DFT results

argutite (GeO2), Tc_Ge center, charge +2, spin 1/2, about D2h symmetry, nucleus: Ge with 6 O at 1.85 to 1.99 Å, 3.5 Å from the atom with the most spin, mean of 4 alike by HSE06 (remark: the isotropic part lacks core polarization) -> ⁷³Ge isotropic HF parameter a -3.30 MHz, ⁷³Ge anisotropic hf coupling A_aniso (A∥ = A_iso + 2A_aniso) -0.33 MHz